Simulation summary

- vacancy-ordered double perovskite SnRb2Br6 (#225), Cs_Rb defect, 1 in 8: HSE06 calculated electronic gap between occupied and empty levels 2.393 eV
- ordered InSe0.75S0.25 (#156): LDA calculated electronic gap between occupied and empty levels 0.176 eV
- ordered In0.5Ga0.5P (#160), Pb_In defect (site 2 of 2), under -1% of biaxial strain in the (0001) plane ({111} on the underlying cubic axes), 1 in 8: PBE calculated electronic gap between occupied and empty levels 0.000 eV
- GeSi11 (#156), neutral V_Si defect (site 3 of 11), 48-atom cell: PW91 calculated electronic gap between occupied and empty levels 0.000 eV
- B3 TiC, neutral V_Ti defect, 32-atom cell: r2SCAN calculated electronic gap between occupied and empty levels 0.000 eV
- Li2MgSi (P-43m), Pt substituting for Li (site 1 of 3), 1 in 16: SCAN calculated electronic gap between occupied and empty levels 0.000 eV
- ordered InAs0.25Sb0.5P0.25 (#6): HSEsol calculated electronic gap between occupied and empty levels 0.085 eV
- In6PAs5 (C222), neutral P-on-In antisite (next to 3 As and 1 P), 24-atom cell: PBEsol calculated electronic gap between occupied and empty levels 0.000 eV